Calculated properties

formula & symmetry & case & functional & result \\
\hline
La$_{2}$ZnCrO$_{6}$ & R-3, rhombohedral & - & DFT (r2SCAN) & ΔH$_{f}$ -2.88 eV per atom \\
MnHfAs$_{2}$ & P-3m1, trigonal & neutral vacancy on the manganese sublattice ($\mathrm{V_{Mn}}$), 32-atom simulation cell & PBEsol+DMFT & largest lasting magnetic moment of any d shell in the paramagnetic regime 3.714 Bohr magnetons; maximum short-time (τ = 0) d-shell moment 3.844 Bohr magnetons \\
Cs$_{2}$AgCuBr$_{6}$ & I4/mmm, tetragonal & (100)-oriented surface, thickness t = 3.7 Å & DFT (r2SCAN) & VBM depth below vacuum 6.24 eV \\
InBP$_{2}$ & R3m, rhombohedral & (11-20)-oriented surface, thickness t = 7.3 Å & PET-MAD-S 1.6 (machine-learned potential) & surface energy γ 0.24 J m⁻² \\
r-TiAl$_{2}$ & - & silver-for-titanium substitution ($\mathrm{Ag_{Ti}}$), 1 out of 8 & DFT (PBEsol) & DOS near E$_{F}$ (about ±0.4 eV) 0.458 states/eV per atom \\
Ba2TlPCl2 & P-6m2 & (11-20) surface, 8.9 Å film & DFT (r2SCAN) & theoretical electronic band gap 0.70 eV \\
B11 TiAu & P4/nmm, tetragonal & aluminum-for-titanium substitution ($\mathrm{Al_{Ti}}$), 1 out of 16 & hybrid DFT (HSE06) & DOS near E$_{F}$ (about ±0.4 eV) 0.403 states/eV per atom \\
Ta5Ga3 & I4/mcm & (101) surface, 11.3 Å film & DFT (r2SCAN) & avg. NN distance r$_{NN}$ 2.650 Å; slab thickness between the outermost nuclei 9.781 Å; shortest interatomic distance 2.559 Å \\